Task: estimate the DFT (PBEsol) result for CuAg (#187).
Answer: formation energy 0.13 eV per atom

Task: estimate the MACE-MPA-0 (machine-learned potential) result for HfTi₂O₆ (#8).
Answer: lowest optical phonon at the zone centre (negative if imaginary) -143.6 cm⁻¹

Q: What does HSE06 hybrid DFT give for Ca₃Sn₂Cu₂As₄ (#164)?
A: The volume is 23.9 Å³ per atom.

Q: What does MS1 give for TaRhNi₂ (#119)?
A: The density of states within about 0.2 eV of the Fermi level is 0.699 states/eV per atom and the mean Fermi velocity is 3.150 10⁵ m/s.

Q: What does mBEEF give for RbBiIn₂Cl₆ (#146)?
A: The theoretical band gap is 3.02 eV.

Task: estimate the DFT (PBEsol) result for Hg3ZnSe2Te2 (Amm2).
Answer: bulk modulus 48 GPa

Task: estimate the r2SCAN meta-GGA result for Ti₃Ir₂Pt (#123) ((001) biaxial strain, ε = +1.2%).
Answer: lattice constant a 2.923 Å, lattice constant c 10.70 Å, density 13.14 g/cm³, mean distance to the nearest neighbour 2.711 Å, shortest distance from Pt to its first shell of neighbours 2.800 Å and longest distance from Pt to its first shell of neighbours 2.923 Å

Task: estimate the DFT (PBEsol) result for Nb₂O₅ (#12) (uniaxially strained by +1.6% along [100]) (remark: without LO-TO splitting).
Answer: highest zone-center phonon 948 cm⁻¹
In experiments on unstrained Nb2O5 (N, C2/m), the highest zone-centre phonon is 995 cm⁻¹ (298 K).